{"formula": "TiPt2Al(110) surface", "sg": "P4/mmm", "case": "6.0 Å film", "xc": "r2SCAN", "E_vac − E_F [eV]": 4.6}
{"formula": "SrNiCuSi", "sg": "R3m", "case": "(11-20) surface, 8.1 Å film", "xc": "HSE06", "remark": "doubtful: it includes the strain energy of another functional's geometry", "surface energy γ [J m-2]": 1.1}